Ce-substituted Pca2₁ ZrO₂, 18.8% of cation sites, stress-free, one quasi-random Zr26Ce6O64 cell, uniform polarization reversal through the tetragonal structure by HSE06 on r2SCAN+rVV10 geometries (remark: not checked against measurements) -> switching barrier 10.7 meV per formula unit
p(2×2) buckled-dimer reconstruction of clean Si(100), band of the rock of CH3 bonded to N (mixed with the rock of CH3 bonded to C; the lower in wavenumber of 2 such; 7 modes per cell) at the reacting site after the step Hf(NEtMe)4 → Hf(NEtMe)3* + NEtMe*, 1.2 nm² cell by r2SCAN+rVV10 (remark: the product may have lower forms) -> share of the named motion in the band 52 %
the gas-phase oxidative addition Rh(acac) + H2 → RhH2(acac), acac: acetylacetonate by transition-state theory with Eckart tunneling on r2SCAN-D4//ωB97X-D3(BJ) (remark: the same calculation in ωB97M-V missed its lab check on rates; in ωB97M-V at 300 °C it's limited by collisions, so only an upper bound; a ground state's spin is unsure; a lower saddle may exist; needs a change of spin, so may be far slower; overstated, as the saddle lies below the reactants; may be far slower at low pressure) -> log10 of the rate constant in cm³ molecule⁻¹ s⁻¹ (100 °C, singlet path, high-pressure limit) -8.8, log10 of the rate constant in cm³ molecule⁻¹ s⁻¹ (200 °C, singlet path, high-pressure limit) -8.8, log10 of the rate constant in cm³ molecule⁻¹ s⁻¹ (300 °C, singlet path, high-pressure limit) -8.7, log10 of the rate constant in cm³ molecule⁻¹ s⁻¹ (400 °C, singlet path, high-pressure limit) -8.7
Al₀.₈₃Sc₀.₁₇N (wurtzite), O content 12.5% of anion sites, compensating cation vacancies 4.17% of cation sites, stress-free, one quasi-random Al38Sc8N42O6 cell by HSE06 -> longitudinal sound speed along c at open circuit 9.46 km/s
atomic Si adsorbed on Si-terminated tetragonal MoSi2(112) precovered with 12.1 O per nm², 1.24 nm² cell by optB88-vdW//rev-vdW-DF2 (remark: the same calculation in rev-vdW-DF2 missed its lab check on clean surfaces; the surface itself rearranges; the layer rearranges into a higher form than its reference, and a lower one may exist; the layer has a lower arrangement that the search missed; may include a further rebuilding of the surface) -> formation energy (against SiH4(g) and H2(g)) 1.42 eV, change in adsorption energy from the clean surface (positive if weaker) 1.44 eV
amorphous indium-gallium oxide (1:1 In:Ga), In atom (bonded to 6 O; to 5 O without the defect; 2.97 Å from the defect) at an O vacancy holding two H (charge +2; as one H on metal and a hydroxyl; the missing O was bonded to 1 In and 2 Ga; nearest metals In at 2.0 Å, Ga at 2.2 Å, Ga at 2.2 Å, Ga at 3.2 Å and In at 3.3 Å) by r2SCAN (remark: not checked against measurements; a learned potential made the glass; the structure isn't a minimum in HSE06; without the cell's charged background, about 0.2 eV higher per unit of positive charge; with the core hole its sign may differ) -> initial-state In 1s binding-energy shift (relative to its element's mean in the defect-free film) 0.13 eV, initial-state In 1s binding-energy shift (relative to the same atom without the defect) -0.11 eV
Si(001) channel with La-doped HfO₂/SiO₂ as gate dielectric, O atom (bonded to 2 Si at 1.66 Å and 1 La at 2.98 Å; 2.8 Å into the amorphous SiO2 from the Si/SiO2 interface at the channel's upper face) in a stack by r2SCAN ΔSCF on HSE06 geometries (remark: atoms' shifts narrowly missed their lab check; one small model of the interface) -> core-level O 1s binding-energy shift (relative to the mean line inside the amorphous SiO2 on the channel's upper face) 0.43 eV
cubic Rh (elemental rhodium) in Fm-3m, No. 225, 60° dislocation with Burgers vector 1/2⟨110⟩, Burgers vector 1/2⟨110⟩, line along ⟨110⟩, glide plane (111), dipole array with cores 24 Å apart by r2SCAN on PBEsol geometries (remark: not checked against measurements) -> line energy (core and elastic parts) 1.449 eV/Å
P substituting for Sc at the Σ3 (112)[1-10] symmetric tilt grain boundary in L1_2 Al₃Sc, substituting on the most compressed Sc site, one solute atom per 1.64 nm² by r2SCAN (remark: not checked against measurements; the solute relaxes over 1 Å off that site) -> segregation energy from a substitutional site in bulk Al3Sc (negative if bound) -1.05 eV
hydroxylated monoclinic HfO2(-111), with 2.3 terminal OH and 2.3 bridging OH per nm², band of the Hf-O stretch of OH bonded to Hf (mixed with the motion of the slab's own bonds; torsion of OH bonded to Hf; one mode per cell) at the reacting site before the step O-H* + HfCl4 → O-HfCl3* + HCl, 1.3 nm² cell by rev-vdW-DF2 (remark: not checked against measurements; less sure, as it couples to atoms that were held) -> infrared intensity (per cell, field normal to the surface) 14 km/mol
WCl₅ + CH₃Cl abstraction channel of the gas-phase WCl₆ + CH₃ reaction by transition-state theory with Eckart tunneling on r2SCAN-D4//ωB97X-D3(BJ) (remark: not checked against measurements; overstated, as the saddle lies below the reactants; strong spin-orbit coupling is left out) -> log10 of the rate constant in cm³ molecule⁻¹ s⁻¹ (100 °C, high-pressure limit) -10.0, log10 of the rate constant in cm³ molecule⁻¹ s⁻¹ (200 °C, high-pressure limit) -10.2, log10 of the rate constant in cm³ molecule⁻¹ s⁻¹ (300 °C, high-pressure limit) -10.3, log10 of the rate constant in cm³ molecule⁻¹ s⁻¹ (400 °C, high-pressure limit) -10.4
CsCl-type RuAl(110) / CsCl-type IrAl(110) junction, listed from the bottom up, strained by up to 0.2%, close-packed rows parallel by RPBE (remark: the same calculation in r2SCAN missed its lab check; an idealized interface) -> work of adhesion (between the lower RuAl and the upper IrAl) 4.13 J/m²
the reaction Ti(CH3)(NH2)Cl3* → Ti(CH3)Cl3* + NH2* on N/Ti-terminated TiN(100) by optB88-vdW//rev-vdW-DF2 (remark: the same calculation in rev-vdW-DF2 missed its lab check) -> activation barrier from the adsorbed reactant 1.15 eV
molecule of C₃H₆O₃ in an aqueous environment, singlet, protonated at alcohol O and carboxyl O; ligand, in any protonation state: L-lactate by ωB97M-V/SMD//B3LYP-D4 with 12 explicit outer waters -> mean total intrinsic atomic orbital charge on the outer waters 0.04 e
gaseous In(tBu)2⁺, cation of: bis(tert-butyl)indium by ωB97M-V//ωB97X-D3(BJ) -> ground-state spin multiplicity 1
non-crystalline InGaZnO₄ formed by cooling at 270 kelvin per picosecond, In atom (neighbours O at 2.09, 2.12, 2.13, 2.22, 2.41 and 2.56 Å; nearest metal Zn at 3.19 Å; 3.37 Å from the defect) at an O vacancy (charge +2; the missing O was bonded to 1 In, 1 Ga and 2 Zn; nearest metals Zn at 1.6 Å, In at 2.3 Å, Zn at 2.3 Å, Ga at 2.7 Å and In at 3.4 Å) by r2SCAN ΔSCF (remark: not checked against measurements; a learned potential made the glass; without the cell's charged background, about 0.2 eV higher per unit of positive charge) -> core-level In 3d binding-energy shift (relative to its element's mean in the defect-free film) 0.54 eV